Computed values

r2SCAN meta-GGA predicts that monoclinic Ba$_{15}$CdO$_{4}$F$_{24}$ (No. 8) has a volume of 21.1 Å³ per atom.
r2SCAN meta-GGA gives orthorhombic Cs$_{12}$Ir$_{3}$MoF$_{28}$ (No. 71) a crystal density of 5.12 g cm⁻³, a formation energy ΔE$_{cp}$ relative to the most competing phases of 6 meV atom⁻¹ and a cohesion energy of 3.99 eV atom⁻¹.
PBE0 predicts that monoclinic K$_{8}$Li$_{8}$Pb$_{7}$RhF$_{48}$ (No. 5) has a crystal density of 3.94 g cm⁻³ and a formation energy ΔE$_{cp}$ relative to the most competing phases of 1 meV atom⁻¹.
HSE06 hybrid DFT gives rhombohedral CdNi$_{7}$C$_{32}$O$_{32}$ (No. 146) a calculated band gap of 2.62 eV.